{"compound": "Na2TiO3", "space_group": "C2/c", "system": "gap: G0W0", "method": "G0W0@r²SCAN", "calculated minimum direct G0W0 band gap without excitonic effects [eV]": 6.57}
{"compound": "K2Ti3O7", "space_group": "Aem2, #39", "system": "gap: G0W0", "method": "G0W0@r²SCAN", "calculated minimum direct G0W0 band gap without excitonic effects [eV]": 6.46}
{"compound": "N2O5 (nitric anhydride)", "space_group": "C2/c, #15", "system": "gap: G0W0", "method": "G0W0@r²SCAN", "calculated minimum direct G0W0 band gap without excitonic effects [eV]": 8.30}
{"compound": "RhNbO4", "space_group": "I41md, #109", "system": "gap: G0W0", "method": "G0W0@r²SCAN", "calculated minimum direct G0W0 band gap without excitonic effects [eV]": 1.95}